| compound | symmetry | functional | remark | result |
|---|---|---|---|---|
| La6RuAg2 | P2_1/c, No. 14 | DFT (r2SCAN) | - | nearest neighbours (La–Ru) 2.63 Å; nearest neighbours (La–Ag) 3.06 Å |
| Rb2KIrH6 | Fm-3m, No. 225 | DFT (r2SCAN) | - | mean electron effective mass 0.63 electron masses |
| KGe3AsP2 | Pmc2_1, No. 26 | r²SCAN + SOC | - | valence spin splitting 2 meV; conduction spin splitting 0.00 meV |
| BiB3S6 | P1, No. 1 | DFT (r2SCAN) | - | distance to the next valence band 0.36 eV |
| SrMnRhO6 | P312 | r²SCAN shifted to the HSE06 gap | - | refractive index at 589 nm (across c) 4.16; refractive index at 589 nm (along c) 3.41 |
| Bi2SbS4I | C2/m, No. 12 | hybrid DFT (HSE06) | - | calculated least direct gap 1.20 eV; calculated band gap with spin-orbit coupling 0.43 eV; calculated least direct gap with spin-orbit coupling 0.80 eV |
| LaCuIn4 | Cmcm, No. 63 | DFT (r2SCAN) | metallic, and in good metals electrons carry most of the heat | bulk over shear modulus 2.32; longitudinal sound speed 3.62 km/s; transverse sound speed 1.89 km/s; mean sound speed 2.12 km/s; Debye temperature 219 K; minimum lattice thermal conductivity 0.50 W/(m K) |
| Ba2RhP | R3m, No. 160 | r²SCAN+rVV10 | - | electrons per atom (filled shells, Ba 5p) 6.0; band centre from the Fermi level (filled shells, Ba 5p) -13.94 eV; electrons per atom (filled shells, Rh 4d) 8.7; band centre from the Fermi level (filled shells, Rh 4d) -2.18 eV; electrons per atom (filled shells, P 3p) 4.3; band centre from the Fermi level (filled shells, P 3p) -3.15 eV |